Calculated properties

Mn2Ga5 (space group P4/mbm), +2.4% biaxial strain in the (110) plane by MACE-MPA-0 (machine-learned potential) → E_strained − E_unstrained 9.185 meV/atom, average in-plane stress (tensile positive) 3.815 GPa